Simulation summary

With r2SCAN ΔSCF, we obtain for an O atom (of a hydroxyl; neighbours Zn at 1.92 Å (which has 4 O), In at 2.46 Å (4 O), In at 2.59 Å (6 O); H at 0.992 Å; 0.99 Å from the defect) at interstitial H (charge -1; as a hydroxyl; nearest metals Zn at 2.5 Å, In at 2.8 Å, In at 3.0 Å, In at 3.1 Å and Zn at 3.2 Å) in amorphous In-Ga-Zn oxide (In:Ga:Zn = 2:1:2) (remark: a learned potential made the glass; metals trap two of the electrons, and in HSE06 such forms are almost never as stable as charge +1; without the cell's charged background, about 0.2 eV higher per unit of positive charge) an O 1s XPS binding energy shift vs. the mean over O atoms in the defect-free film of 0.39 eV.
With r2SCAN ΔSCF on r2SCAN+rVV10 geometries, we obtain for a surface O atom (bonded to 2 H and 2 La; donating an H bond to O; 0.1 Å above the adsorbate-free surface's top heavy atom) beside reacted SiMe3Cl (split into C3H9Si (on O) and Cl (on La)) on hydroxylated hexagonal La2O3(0001), with 10.0 OH per nm² (coverage 0.83 per nm²) (remark: its lab check passed, but had no case like this; one of several forms of this termination; the surface is metastable, as it has a lower form; the substrate's O line converged slowly; other products may be lower; a little less sure, as it converged slowly) an oxygen 1s core-electron binding energy shift (ΔCEBE) from the same level in the substrate of 4.76 eV and a core-hole screening contribution to the O 1s BE shift relative to the substrate signal of 2.14 eV.